Computed values

orthorhombic ThP$_2$ (space group Pnma) | r2SCAN | mass density: 7.39 g cm⁻³ | E$_{coh}$: 5.48 eV per atom | D(E$_F$): 0.11 per eV per atom
(0001) trigonal TiTa$_6$V$_{12}$WS$_{38}$ surface (space group P3) | RPBE (remark: relaxed again into space group P-3) | E$_{ads}$(S) from RPBE: -1.92 eV
orthorhombic MgSnGeO$_4$ (space group Pnma), treated as non-magnetic | r²SCAN+rVV10 | calculated direct band gap: 3.41 eV
orthorhombic NaLa$_{10}$Ru$_6$Rh$_4$Si$_8$O (space group Amm2), treated as non-magnetic | r2SCAN | mass density: 6.66 g cm⁻³ | E$_{coh}$: 5.63 eV per atom | D(E$_F$): 0.562 per eV per atom
rhombohedral Hf$_{15}$N$_{16}$ (space group R-3m) | r²SCAN+rVV10 | atomic volume: 11.7 Å3/atom
PtPbBi (space group F-43m) | r²SCAN+rVV10 | mass density: 13.21 g cm⁻³ | energy above the convex hull of competing phases: 72 meV atom⁻¹ | E$_{coh}$: 4.10 eV per atom | D(E$_F$): 0.61 per eV per atom
Fe3Ni (space group P4/mmm) | r2SCAN | net magnetization: 2.32 μB/atom
(3 2 1) cubic Fe$_3$Pt surface (space group Pm-3n) | r2SCAN | γ$_{surf}$: 2.28 J/m^2
Sr5Si2N6 (space group C2/c) | HSE06 | calculated direct band gap: 2.63 eV | calculated electronic band gap E$_g$ with SOC included: 2.48 eV
(1 1 0) tetragonal Mg$_2$SnSiAs$_4$ surface (space group I-4) | r²SCAN+rVV10 | γ$_{surf}$: 0.81 J/m^2
cubic Ba$_2$Sb$_7$I (space group P2$_1$3) | HSE06 | calculated direct band gap: 1.61 eV
(11-20) trigonal Ti$_{10}$GaSb$_6$ surface (space group P-31m) | r2SCAN | work function φ: 4.31 eV
hexagonal Re$_2$Pt$_4$N (space group P6$_3$/mmc) | r2SCAN | net magnetization: 0.00 μB/atom
monoclinic Sr$_8$Mn$_2$FeN$_8$ (space group C2/m) | r2SCAN | mass density: 4.52 g cm⁻³ | energy above the convex hull of competing phases: -1 meV atom⁻¹ | E$_{coh}$: 4.20 eV per atom | D(E$_F$): 0.21 per eV per atom
Mo8Ge8Si7As (space group I4mm) | r2SCAN | mass density: 7.81 g cm⁻³ | E$_{coh}$: 4.89 eV per atom | D(E$_F$): 0.188 per eV per atom
Cu9Te (space group P4/nmm) | r2SCAN | formation energy per atom: 0.01 eV per atom